First-principles data

[r²SCAN] orthorhombic LiMgN: RMS atomic displacement (Li, a axis, 298 K) = 0.120 Å, r.m.s. amplitude of vibration of lithium parallel to the b axis at 298 K = 0.099 Å, √⟨u_c²⟩ of Li at 298 K = 0.102 Å, RMS atomic displacement (Mg, a axis, 298 K) = 0.069 Å, r.m.s. amplitude of vibration of magnesium parallel to the b axis at 298 K = 0.075 Å, √⟨u_c²⟩ of Mg at 298 K = 0.073 Å
[PBEsol with spin–orbit coupling] Ti3SnC2 MAX phase [P63/mmc]: critical temperature T_c (Coulomb pseudopotential μ* = 0.10) = 0.00 K, critical temperature T_c (Coulomb pseudopotential μ* = 0.16) = 0.00 K